Simulation summary

With DFT (PBEsol), we obtain for ordered Ge₀.₇₅Si₀.₂₅ [C2/m] a theoretical minimum direct band gap of 0.576 eV.
Calculations on Mg₆Cd₂CN [P4/mmm] with SevenNet-0 (machine-learned potential) yield a bulk elastic modulus of 67 GPa.
With DFT-LDA, we obtain for Ba₃ZrPb₂O₉ [P4/mmm] (remark: doubtful) a D(E) averaged from about 0.4 eV below to about 0.4 eV above EF of 0.080 states/eV per atom.
With DFT (PBEsol), we obtain for In2GaAlS6 [P-6m2] (at 1 GPa) a theoretical bandgap of 0.39 eV.